Simulation summary

CuAu-type PtNi, (110) surface, 7.6 Å slab | DFT (PBEsol) | magnetic moment per atom: 0.5 μB per atom
alpha-tin(II) oxide, 2D form, 1L | DFT-LDA | calculated lowest direct band-gap energy E_dir: 3.070 eV [measured: bulk SnO (P4/nmm): smallest direct gap 2.27 eV]
AgNaLi2S2 (space group P-4m2) | DFT (PBE) | atomic volume: 19 Å³/atom
MoSi2-type Al2Fe, (100) surface, 4.5 Å slab | DFT (PBE) (remark: doubtful) | calculated VBM–CBM gap: 0.0 eV
Sn3HfSe8 (space group P2/m), 2D form, 2L | DFT (PBE) (remark: doubtful: the gap is so narrow that the bands may be crossed or inverted) | calculated VBM–CBM gap: 0.1 eV
Al4PAs2Sb (space group R3m), (11-20) surface, 10.2 Å slab | HSEsol | calculated lowest direct band-gap energy E_dir: 1.404 eV
IrTiO4 (space group P-421m), neutral vacant oxygen site (next to 1 Ir and 2 Ti), 24-atom host supercell, chemical potentials taken from the elemental phases | vdW-DF-cx (remark: doubtful: it includes the strain energy of another functional's geometry) | E_form: 4.1 eV
Ti3Mo3C2P4 (space group P-3m1) | DFT-LDA | near-Fermi-level density of states (DOS, window half-width ≈ 0.4 eV): 0.433 states/eV per atom
Sn6CuAu5 (space group C2/m), (100) surface, 19.8 Å slab | MACE-MPA-0 (machine-learned potential) | surface energy: 0.5 J m⁻²
CdZnO2 (space group P-4m2) | WC | energy of mixing ΔE_mix (reference states: ZnO and CdO, both in space group F-43m): 20.17 meV/atom
TiHfN2 (space group P3m1), oxygen substitutional on nitrogen (site 4 of 6), x_O = 16.7% | DFT (PBE) | near-Fermi-level density of states (DOS, window half-width ≈ 0.4 eV): 0.382 states/eV per atom
B2 FeTi, (110) surface, 4.1 Å slab | DFT-LDA | near-Fermi-level density of states (DOS, window half-width ≈ 0.2 eV): 1.395 states/eV per atom
Cr3LiO8 (space group Pnnm), neutral vacant oxygen site (site 1 of 3), 48-atom host supercell, chemical potentials taken from the elemental phases | DFT (PBEsol) (remark: not the ground state) | E_form: 4.2 eV
SnHfSe4, 2D form | DFT (PBE) | E_vac − EF: 5.9 eV
AlGaIn2P3As (space group Cm) | DFT-LDA | energy of mixing ΔE_mix (reference states: Ga3AlP3As and In3AlP3As, both in space group R3m): 20.19 meV/atom
Ga3NPAs (space group P3m1), sulfur substitutional on arsenic, site fraction 1/4 | DFT (PBEsol) | lattice parameter a: 3.692 Å | c-axis lattice parameter: 9.085 Å | mean dopant-site bond length (CN = 4): 2.394 Å | volumetric strain based on volume per atom: -0.170 %